1. Sc3InS(100) slab (Pnma), Sc-terminated, with In beneath: r²SCAN work function 3.5 eV
2. Hg2BeTe3(110) slab (Cmc21), HgBeTe-terminated, with Te beneath, from the bulk band edges: r²SCAN+rVV10 ionization energy 5.1 eV
3. Dy3CuGeSe7 (P63), Ni dopant on a Cu site: r²SCAN with HSE06 band edges emission width at 300 K (electron capture at charge +1) 0.39 eV
4. Sr2NiTeO6(110) slab (Fm-3m), terminated by 2 O, with Sr2NiTeO2 beneath: r²SCAN+U moment within spheres of topmost atoms (Ni) 1.60 μB
5. KH2At (P21/m): r²SCAN+rVV10 (remark: The exfoliation energy lies outside the usual range, so it may be wrong) exfoliation energy 3.1 meV/Å², exfoliation energy 10 meV/atom, exfoliation energy without relaxing the layer 4.0 meV/Å², layer ionisation energy 5.71 eV
6. strontium dinitrate (Pa-3), Na dopant on a Sr site: r²SCAN with HSE06 band edges (remark: further charges may be stable) transition level above valence band (0/-1) 2.24 eV, transition level below conduction band (0/-1) 3.64 eV
7. Sc2N(01-12) slab (R-3m), Sc-terminated, with Sc and 2 N beneath: r²SCAN outer atoms move out from slab middle (Sc) -0.10 Å
8. Al2CS (I-42d), Al vacancy defect: r²SCAN with HSE06 band edges (remark: further charges may be stable) transition level above valence band (+3/+2) 0.43 eV, transition level below conduction band (+3/+2) 2.10 eV, transition level above valence band (+2/+1) 1.01 eV, transition level below conduction band (+2/+1) 1.52 eV, transition level above valence band (+1/-1) 1.20 eV, transition level below conduction band (+1/-1) 1.33 eV
9. double perovskite lanthanum zinc titanate(001) slab, terminated by a half layer of La2O2, with 2 O, ZnTi, 2 O, La2O2 and 2 O beneath: r²SCAN surface energy 1.7 J/m²
10. alpha-quartz silicon(IV) oxide, C dopant on an O site next to an interstitial Na atom: PBE0 (remark: C_O–Na_i(+1) is lower with its parts further apart) binding energy (positive if they attract) (C_O(0) + Na_i(+1) → C_O–Na_i(+1)) -0.06 eV
11. LaAg8Al4(100) slab (I4/mmm), terminated by a half layer of Ag, with Ag and 4 Al beneath: r²SCAN work function 4.5 eV
12. VP2O7(100) slab (Fdd2), O-terminated, with P beneath: r²SCAN+U surface energy 0.8 J/m²
13. SrIrP(100) slab (P213), Ir-terminated, with Sr beneath: r²SCAN tensile surface stress averaged over directions 0.7 N/m
14. anatase TiO2 (I41/amd), N on O's site: r²SCAN (remark: the host may rearrange around N_O(+7); N_O(+7) may not be converged) metastable transition level above valence band (+7/+6) 1.02 eV
15. Mg2HgCdSe4 (I-42m), Cd vacancy: r²SCAN+rVV10 with HSE06 band edges (remark: further charges may be stable) transition level above valence band (+2/0) 0.48 eV, transition level below conduction band (+2/0) 1.50 eV, transition level above valence band (-1/-2) 1.17 eV, transition level below conduction band (-1/-2) 0.81 eV
16. InAl4Sb5 (Imm2), Sb on In's site, in the growth that favours it most: r²SCAN+rVV10 with HSE06 band edges formation energy with Fermi level at valence band top (charge +2) 0.47 eV, formation energy with Fermi level at valence band top (charge +1) 0.74 eV, formation energy with Fermi level at valence band top (charge 0) 1.42 eV, formation energy with Fermi level at valence band top (charge -1) 2.86 eV, formation energy with Fermi level at valence band top (charge -2) 4.33 eV, formation energy with Fermi level at valence band top (charge -3) 6.35 eV
17. zinc-blende gallium monoarsenide, Be dopant on a Ga site next to a S dopant on an As site: HSE06 binding energy (positive if they attract) (Fermi level at the valence band's top) 0.43 eV, binding energy (positive if they attract) (Fermi level at mid-gap) 0.43 eV, binding energy (positive if they attract) (Fermi level at the conduction band's bottom) 0.43 eV, binding energy (positive if they attract) (between neutral defects) 1.77 eV
18. barium cuprate(001) slab (Cmcm), BaCuO2-terminated, with BaCuO2, pattern: 2 of 2 that end so beneath, from the bulk band edges: HSE06 ionization energy 4.1 eV
19. MgCd2Se2S (Cmc21), neutral Cd vacancy defect, Cd-rich: r²SCAN+rVV10 change of net moment 0.0 μB
20. MgNb2O4(010) slab (Pbcm), terminated by a half layer of Mg, with 2 O beneath, from the bulk band edges: HSE06 electron affinity 0.9 eV
21. alpha-AlF3 (R-3c), interstitial Cu: r²SCAN with HSE06 band edges transition level above valence band (+2/+1) 2.83 eV, transition level below conduction band (+2/+1) 7.68 eV, transition level above valence band (+1/0) 8.91 eV, transition level below conduction band (+1/0) 1.60 eV, transition level above valence band (0/-1) 9.23 eV, transition level below conduction band (0/-1) 1.28 eV
22. θ-aluminum(III) oxide (C2/m), N dopant on an O site next to an interstitial H atom: HSE06 (remark: shallow levels aren't counted) highest stable charge 2 e, lowest stable charge -2 e
23. KPO2F2 (Pnma), (001) surface, ending in 2 F over K: r²SCAN outer atoms move out from slab middle (F) 0.10 Å
24. dipotassium disilicate (Cc), N dopant on an O site, Wyckoff position 4a (0.18, 0.17, 0.32): r²SCAN with HSE06 band edges (remark: further charges may be stable) emission width at 300 K (electron capture at charge 0) 0.79 eV
25. HgIn4Te2Se(001) slab (P2/m), terminated by 2 In, with TeSe beneath: r²SCAN+rVV10 work function 4.3 eV
26. Heusler Rh2MnAl, neutral Al vacancy defect, Al-rich: r²SCAN unrelaxed formation energy 4.52 eV, change of net moment 0.0 μB
27. ε-Fe2N (P-31m), (11-21) surface, ending in half a plane of N over 3 Fe: r²SCAN tensile surface stress averaged over directions 2.2 N/m
28. C14H14CoN2O8(001) slab (P-1), terminated by a half layer of O, with H beneath, from the bulk band edges: HSE06 ionization energy 7.7 eV
29. PdAuF5(010) slab (P-1), terminated by a half layer of Au, with F beneath, from the bulk band edges: HSE06 ionization energy 7.8 eV
30. Mg3ZnSe4 (P-43m), (100) surface, ending in half a plane of Mg over 2 Se, from the bulk band edges: r²SCAN+rVV10 ionization energy 6.0 eV
31. cadmium silicon diphosphide chalcopyrite, As dopant on a Si site: HSE06 transition level above valence band (+1/0) 1.57 eV, transition level below conduction band (+1/0) 0.44 eV, transition level above valence band (0/-1) 1.88 eV, transition level below conduction band (0/-1) 0.13 eV
32. MnPt3Se8 (R-3m): r²SCAN+rVV10 volume 22 Å³ per atom